ωB97M-V/SMD//B3LYP-D4 with no outer waters gives aqueous [Hf(C2H5O7P2)(OH)(H2O)3] (pentagonal bipyramidal, singlet, ligand bound by 3 phosphoryl O, protonated at alcohol O and phosphoryl O; ligand, in any protonation state: 1-hydroxyethane-1,1-diphosphonate) a lowest Wiberg bond order from Hf to the ligand's phosphoryl O of 0.47, a highest Wiberg bond order from Hf to the ligand's phosphoryl O of 0.52, a Wiberg bond order from Hf to hydroxide of 1.01, a lowest Wiberg bond order from Hf to water of 0.36 and a highest Wiberg bond order from Hf to water of 0.37.